crystal  space group  system  method  remark  result
delafossite silver aluminum oxide  R-3m  Fe atom occupying an Al lattice site  r2SCAN with HSE06 band edges  -  unpaired electrons (charge +1) 2; unpaired electrons (charge 0) 5; unpaired electrons (charge -1) 4
SnV4O12  C2  (001) surface, ending in O over half a plane of V and O, from the bulk band edges  r²SCAN  -  ionization potential 9.02 eV
CuBO2  I-42d  Cu vacancy  r2SCAN with HSE06 band edges  further charges may be stable; Its formation energy is below zero at every Fermi level, so either the crystal takes up this defect in bulk, or a competing phase that would limit it isn't listed  unpaired electrons (charge 0) 1; unpaired electrons (charge -1) 0.00
CaSn2O3  Pnma  (010) surface, top layer Sn, then O  r2SCAN+rVV10  -  surface energy 0.21 J/m²
MnCoGa2  P4/mmm  (100) surface, top layer half a layer of Ga, then MnCo  r²SCAN  -  work function 4.42 eV
GeSiS4  I-4  neutral S vacancy, S-rich  r²SCAN  -  formation energy 2.02 eV
skutterudite Rh2Ge3Se3  -  F atom occupying a Se lattice site, site 18f at 0.02 0.19 0.33  r2SCAN with HSE06 band edges  -  transition level above valence band (+1/-1) 0.61 eV; transition level below conduction band (+1/-1) 0.36 eV
Ba5Bi3O  I4/mcm  (001) surface, top layer 0.5 Ba (out of 2 Ba), then BaBi2, from the bulk band edges  HSE06  -  ionization potential 2.21 eV
chalcopyrite silver aluminum disulfide  -  Cl atom occupying a S lattice site, in the growth that favours it most  r2SCAN with HSE06 band edges  -  formation energy with Fermi level in mid gap 0.97 eV
YRhGe  Pnma  (100) surface, top layer half a layer of Y, then Rh  r²SCAN  -  tensile surface stress averaged over directions 1.9 N/m
Cu2TiSe3  C2/m  Ti on Cu's site, site 4i at 0.04 0 0.16  r2SCAN with HSE06 band edges  further charges may be stable  transition level above valence band (+3/+2) 0.13 eV; transition level below conduction band (+3/+2) 0.71 eV; transition level above valence band (+2/+1) 0.23 eV; transition level below conduction band (+2/+1) 0.61 eV; transition level above valence band (+1/0) 0.79 eV; transition level below conduction band (+1/0) 0.05 eV
monoclinic zirconium oxide  P21/c  F atom occupying an O lattice site next to a F atom occupying an O lattice site  HSE06  -  net spin moment (charge +2) 0 μB; net spin moment (charge +1) 1 μB